Simulation summary

Task: estimate the PBEsol at r2SCAN's lattice result for an Al–N defect pair (Al_{Y}–N_{O}) in bixbyite Y2O3 (C1 geometry, q = +3).
Answer: mean distance from N to 2 O neighbours (for the defect's N) 1.482 Å and mean distance from Al to 3 O neighbours (for the defect's Al) 1.787 Å